Calculated properties

Compound  Symmetry  Functional  E_f [eV atom⁻¹]
Ba9Pb3N2  P-3m1, No. 164  r²SCAN  -0.74
Rb4CdSb2  R-3m  r²SCAN+rVV10  -0.52
CsFeI4  P21/c  r²SCAN+U+rVV10  -0.82
Rb3PdO2  Pnnm  r²SCAN+rVV10  -1.00
Ag6PuF12  R-3, No. 148  r²SCAN  -1.90
Sr2CuPdO4  P4/mmm, No. 123  r²SCAN+U  -1.94
Rb2Te2  P-62m, No. 189  r²SCAN+rVV10  -1.00
LaPuH5  Cc, No. 9  r²SCAN  -0.66